We ran DFT (r2SCAN) on HfFe₄B₂ (P4₂/mnm) and found that its width of hyperbolic range is 0.00 eV and its mean interband ε2 from 800 to 2500 nm is 42. We ran DFT (r2SCAN) on YInGaSn (Pmmm) and found that its width of hyperbolic range is 0.00 eV and its mean interband ε2 from 800 to 2500 nm is 50. When La₂Mg₃Pt₂Al (Cm) is calculated with DFT (r2SCAN), the width of hyperbolic range is 0.00 eV and the mean interband ε2 from 800 to 2500 nm is 35. We ran DFT (r2SCAN) on SrIrCu (Imma) and found that its width of hyperbolic range is 0.00 eV and its mean interband ε2 from 800 to 2500 nm is 28. We ran DFT (r2SCAN) on Ca₂Zn₃Ga₅ (Ibam) and found that its width of hyperbolic range is 0.00 eV and its mean interband ε2 from 800 to 2500 nm is 20. We ran DFT (r2SCAN) on Ba₂Au₆Sn₃ (P6̄2m) and found that its width of hyperbolic range is 0.00 eV and its mean interband ε2 from 800 to 2500 nm is 30. We ran DFT (r2SCAN) on ZrPtZn₅ (P4/mmm) and found that its width of hyperbolic range is 0.00 eV and its mean interband ε2 from 800 to 2500 nm is 25. We ran DFT (r2SCAN) on LaNi2Al10 (Cmcm) and found that its width of hyperbolic range is 0.00 eV and its mean interband ε2 from 800 to 2500 nm is 67. We ran DFT (r2SCAN) on ScWB₄ (P6/mmm) and found that its width of hyperbolic range is 0.00 eV and its mean interband ε2 from 800 to 2500 nm is 23. We ran DFT (r2SCAN) on Y5Pt2Au2 (Cmce) and found that its width of hyperbolic range is 0.00 eV and its mean interband ε2 from 800 to 2500 nm is 42. We ran DFT (r2SCAN) on ScHf₂Zr₄Ti (P4/mmm) and found that its width of hyperbolic range is 0.00 eV and its mean interband ε2 from 800 to 2500 nm is 39. We ran DFT (r2SCAN) on AgAuIn4 (P4/mmm) and found that its width of hyperbolic range is 0.00 eV and its mean interband ε2 from 800 to 2500 nm is 30.